Computed values

When MoTi3Si8 (P2/m) is calculated with optB86b-vdW (remark: doubtful: it includes the strain energy of another functional's geometry), the ΔE_f is -0.40 eV atom⁻¹.
When Ni2FeB3 (C2/m) is calculated with MACE-MPA-0 (machine-learned potential), the ΔE_f is -0.26 eV atom⁻¹.
When MoWGeSi3 (Amm2) is calculated with DFT-PBE, the ΔE_f is -0.31 eV atom⁻¹.
When InB4Sb5 (Cm) is calculated with DFT-PBEsol, the ΔE_f is 0.42 eV atom⁻¹.